First-principles data

an O vacancy near the interface of amorphous Al2O3 on amorphous InGaZn4O7, 2.6 Å into the amorphous InGaZn4O7 from interface 2, at a site bonded to 3 In; HISS (remark: one site in one model; shallow levels aren't counted; a lower structure may be missing); preferred charge state for a Fermi level at the valence band top of amorphous InGaZn4O7: 2 e; stable charge state at the CBM of amorphous InGaZn4O7: 0.00 e